First-principles data

At the PW91 level, Cd$_{4}$SSe$_{2}$Te (No. 156) (P3m1 order with 10% unlike pairs) (remark: doubtful: it includes the strain energy of another functional's geometry) shows a total energy minus that of the P3m1 configuration in which 40% of pairs are unlike of -0.383 meV per atom.
According to LDA, Sn$_{2}$S$_{2}$SeTe (No. 156) (P3m1 order with 10% unlike pairs) (remark: doubtful: it includes the strain energy of another functional's geometry) has a total energy minus that of the P3m1 configuration in which 40% of pairs are unlike of 0.042 meV per atom.
At the r²SCAN level, Mg$_{2}$CdZnO$_{4}$ (No. 156) (P3m1 order with 10% unlike pairs) (remark: doubtful: it includes the strain energy of another functional's geometry) shows a total energy minus that of the P3m1 configuration in which 40% of pairs are unlike of 5.063 meV per atom.